Task: estimate the r²SCAN on HSE06 geometries result for Li incorporated on the Ga sublattice next to B incorporated on the Ga sublattice in wurtzite GaN (charge -1, spin 1/2, about C1 symmetry, nucleus: Ga with 4 N at 1.93 to 2.00 Å, 4.38 Å from the atom with the most spin) (remark: the isotropic part lacks core polarization; in a test radical the isotropic part was over 25% off the all-electron value).
Answer: ⁶⁹Ga isotropic hyperfine coupling 28.1 MHz and anisotropic part (A∥ − a_iso)/2 of the ⁶⁹Ga hyperfine interaction 7.63 MHz

Q: What does hybrid DFT (HSE06) give for Li incorporated on the Ga sublattice next to Cl incorporated on the O sublattice in beta-Ga2O3 (space group C2/m, No. 12) (charge 0, spin 1/2, on the Ga site with 4 O at a mean 1.84 Å and the O site with 3 Ga at a mean 1.91 Å, about C1 symmetry, nucleus: Ga with 6 O at 1.92 to 2.08 Å, 2.0 Å from the atom with the most spin) (remark: the isotropic part lacks core polarization)?
A: The ⁶⁹Ga isotropic hyperfine coupling is -56.1 MHz and the anisotropic part (A∥ − a_iso)/2 of the ⁶⁹Ga hyperfine interaction is -0.38 MHz.